Simulation summary

With ωB97X-D3(BJ), we obtain for the gas-phase reaction between TaI5 and SiHCl yielding the insertion product Ta(SiHClI)I4 (remark: the bond is only partly broken in the product) a Ta-I distance (broken bond, in the product) of 3.00 Å, a Ta-I Mayer bond order (broken bond, in the product) of 0.50, a Ta-Si distance (new bond in the product) of 2.56 Å, a Ta-Si Mayer bond order (new bond in the product) of 0.88, a Si-I distance (new bond in the product) of 2.48 Å and a Si-I Mayer bond order (new bond in the product) of 0.92. With r2SCAN on r2SCAN+rVV10 geometries, we obtain for the reaction Si-O + HBr → Si-Br + H-O of one molecule with one Si-O bond in Hf2Si2O5N2 with an amorphous structure (one bond chosen as representative, 1.67 Å long, coordination 2 O + 2 N at the attacked Si and 2 Si at the leaving O, angle at that O 129°) (remark: barely checked against measurements; a learned potential made the glass; other bonds change too; probably about 0.2 eV too low, to judge by coupled cluster on molecules; the search is unsure in glasses with a metal; the highest of 2 saddles; includes the molecule's move from another atom, where it may react more easily) an activation barrier (from the molecule's lowest state beside the bond) of 0.11 eV. With r2SCAN ΔSCF on r2SCAN+rVV10 geometries, we obtain for a C atom (in C4H10AlO; bonded to 3 H and C; one of 2 alike) of the adsorbed product of the step O-H* + AlMe2(OiPr) → O-AlMe(OiPr)* + CH4 on amorphous HfO2 with 6.7 OH groups/nm² (coverage 0.84 × 10¹⁴ cm⁻²) (remark: its lab check passed, but had no case like this; one small patch, and a learned potential made the glass; the product may have lower forms) a core-level C 1s binding energy (from the vacuum level of the adsorbate-free surface, calibrated to one measured line) of 289.68 eV. With rev-vdW-DF2, we obtain for CH3CH2I(a) → C2H5(a) + I(a) on the Rh(111) surface with a preadsorbed chlorine density of 6.0 atoms/nm² (lateral cell area: 1.01 nm²) (remark: this method missed its lab check on clean surfaces' barriers; any barrier to entering the layer is left out) an energy of the transition state relative to the gas-phase reactant of -0.15 eV. Calculations on the band of the O-H stretch of weakly hydrogen-bonded OH bonded to Si (the higher in wavenumber of 2 such; 2 modes per cell) at the reacting site before the step O-H* + SiMe3(OMe) → O-SiMe2(OMe)* + CH4 on OH-terminated α-cristobalite SiO2(101) with 4.9 single Si-OH groups per nm² (A_cell = 1.6 nm²) with PBEsol yield a mean length of the stretching bonds of 0.979 Å. Calculations on INT1 of neutral hydrolysis of the Si-N bond in the Si₃N₄ cluster model SiF3-NHSiH3 in water (6 further explicit waters, in pure water, associative path; at this point: adduct) with B3LYP-D4/C-PCM yield a Si-N distance (bond to the leaving group) of 1.741 Å, a Si-O distance (new bond) of 1.674 Å and an angle between the new bond and the bond to the leaving group of 123 degrees. Calculations on ZnS in the NaCl (B1) structure containing 25% calcium on the metal sites (zero stress, one Zn36Ca12S48 special quasirandom structure (SQS)) with r2SCAN+rVV10 (remark: the same calculation in HSE06 missed its lab check) yield a computed band gap (counting any defect levels) of 2.2 eV. Calculations on a Zn atom (bonded to 4 O; 2.94 Å from the defect) at an O vacancy with one H 2.4 Å away (charge -1; as H on metal; the missing O was bonded to 1 In and 2 Zn; the metals nearest to the vacant site are Zn at 1.5 Å, Zn at 1.6 Å, In at 2.4 Å, Zn at 2.8 Å and Zn at 2.9 Å) in amorphous 5:1:6 indium-gallium-zinc oxide with HSE06 on r2SCAN geometries (remark: such values missed their lab check; a learned potential made the glass; it may ionize in a larger cell; metals trap two of the electrons, and in HSE06 such forms are almost never as stable as charge +1) yield a quadrupole coupling C_Q of ⁶⁷Zn of 24.4 MHz.